Simulation summary

In experiments on Cu6Sn5 (C2/c), the formation enthalpy is -77.4 kJ/mol (η', 298 K). When eta′-Cu6Sn5 is calculated with SG4 (remark: doubtful: it includes the strain energy of another functional's geometry), the ΔHf is -0.10 eV/atom.

We ran HSE06 hybrid DFT on Zr2Au4Mg3 (#164) and found that its ΔHf is -0.49 eV/atom.

We ran r2SCAN meta-GGA on TiFe3In2 (#123) (remark: doubtful) and found that its ΔHf is 0.08 eV/atom.

When Pt5Au3 (#166) is calculated with HSE06 hybrid DFT (remark: doubtful: it includes the strain energy of another functional's geometry), the ΔHf is 0.03 eV/atom.

When Ni12AlSi3 (#123) is calculated with HSE06 hybrid DFT, the ΔHf is -0.39 eV/atom.

We ran PET-OMat-S (machine-learned potential) on Pd4In3Sn3 (#156) and found that its ΔHf is -0.41 eV/atom.

We ran DFT-LDA on CaBiF6 (#12) and found that its ΔHf is -3.03 eV/atom.

We ran HSE06 hybrid DFT on NbRe2Se2Te4 (#156) (remark: doubtful: it includes the strain energy of another functional's geometry) and found that its ΔHf is -0.25 eV/atom.

We ran DFT-LDA on CaV2O4 (#63) (remark: not the ground state; doubtful: it includes the strain energy of another functional's geometry) and found that its ΔHf is -2.91 eV/atom.

When In2Ga2Bi2AsSb (#5) is calculated with PET-OMat-S (machine-learned potential), the ΔHf is -0.06 eV/atom.

We ran BLYP on Sc2FeZn4Ge2 (#139) (spins ferromagnetic) (remark: doubtful: it includes the strain energy of another functional's geometry) and found that its ΔHf is -0.28 eV/atom.

When Ta3Cu2Al4 (#12) is calculated with DFT (PBEsol), the ΔHf is -0.14 eV/atom.